DFT results

We ran LDA on ordered AgAl$_{0.5}$Ga$_{0.5}$S$_2$ (I-4) and found that its G$_H$ is 22.62 GPa, its isotropic Young's modulus in the Voigt–Reuss–Hill (VRH) scheme is 62.00 GPa, its max. Γ phonon freq. (computed cell) is 434.5 1/cm, its ν (Hill average) is 0.370, its longitudinal acoustic velocity (polycrystalline average) is 4.937 km s⁻¹ and its speed of sound (shear waves, polycrystal) is 2.241 km s⁻¹. When a sheet of AgSeO3 (P-1) (1 layer) is calculated with vdW-DF3-opt2, the cleaving energy is 0.33 J/m2.